crystal & system & functional & remark & result \\
\hline
clean (100) surface of tungsten & one impact of a neutral 15 eV He atom, incidence ⊥ surface, top-layer W 1.19 Å off the incident axis, another W 1.11 Å off it at depth 1.5 Å, slab T = 0 K, depth from the top host atom (+ below, − above) & r²SCAN molecular dynamics & one trajectory, not a mean & depth of the projectile (at 16.6 fs) 0.34 Å; depth of the projectile (at 20.6 fs) 0.26 Å; depth of the projectile (at 23.9 fs) -0.07 Å; depth of the projectile (at 24.5 fs) -0.14 Å; depth of the projectile (at 33 fs) -1.41 Å; depth of the projectile (at 40.7 fs) -2.82 Å \\
(0001) facet of a graphite crystal & one impact of a neutral 5 eV Ar atom, target at 0 K, bombarded at 60° to the normal, line of incidence 1.42 and 1.17 Å from two C atoms in the top surface plane, depth zero at the highest host atom, negative on the vacuum side & r²SCAN molecular dynamics & one trajectory, not a mean & depth of the projectile (at 1.3 fs) -3.42 Å; depth of the projectile (at 15.6 fs) -3.06 Å; depth of the projectile (at 28.6 fs) -2.76 Å; depth of the projectile (at 41.6 fs) -2.49 Å; depth of the projectile (at 57.2 fs) -2.29 Å; depth of the projectile (at 65 fs) -2.25 Å \\